Crystal	Case	Method	Shortest Ru–O(carboxyl) bond length [Å]	Maximum Ru–O(carboxyl) bond distance [Å]	Ru–OH bond length [Å]	Ru–O distance to the aqua ligand [Å]
[Ru(C₂O₄)₂(OH)(H₂O)]2- (solvent: water)	octahedral, doublet, ligand bound by 4 carboxyl O; ligand, in any protonation state: oxalate	B3LYP-D4/C-PCM with no outer waters	2.039	2.087	1.950	2.148